{"formula": "CoPt2Ni", "sg": "P4/mmm", "xc": "DFT-PBEsol", "magnetic moment [μ_B/atom]": 0.80}
{"formula": "K2Li2HfS4", "sg": "#12", "case": "+3.38% shear strain between [010] and [001]", "xc": "DD-RSH-CAM", "calculated smallest direct gap [eV]": 3.223}